First-principles data

Compound; Case; Theory; Result
the gas-phase ligand exchange InF3 + In(CH3)3 → In(CH3)F2 + In(CH3)2F; -; ωB97X-D3(BJ); "In-C distance (new bond in the first product) 2.11 Å; In-C Mayer bond order (new bond in the first product) 1.10; Hirshfeld charge on the In in the first product 0.81 e; In-F distance (new bond in the second product) 1.98 Å; In-F Mayer bond order (new bond in the second product) 0.78; Hirshfeld charge on the In in the second product 0.68 e"
product complex of the gas-phase protolysis InCp + HBr → InBr + CpH; S = 0; ωB97X-D3(BJ); "In-C distance (bond that the reaction breaks) 3.16 Å; In-C Mayer bond order (bond that the reaction breaks) 0.24; H-Br distance (bond that the reaction breaks) 5.37 Å; H-Br Mayer bond order (bond that the reaction breaks) 0.00; In-Br distance (bond that the reaction forms) 2.57 Å; In-Br Mayer bond order (bond that the reaction forms) 0.85"
gas-phase protolytic ligand exchange between In(CH3)3 and CH3CH(CH3)OH forming In(CH3CH(CH3)O)(CH3)2 and CH4; -; ωB97X-D3(BJ); "In-C distance (reacting bond in the first reactant) 2.15 Å; In-C Mayer bond order (reacting bond in the first reactant) 1.03; Hirshfeld charge on the In in the first reactant 0.60 e; H-O distance (reacting bond in the second reactant) 0.96 Å; H-O Mayer bond order (reacting bond in the second reactant) 0.98"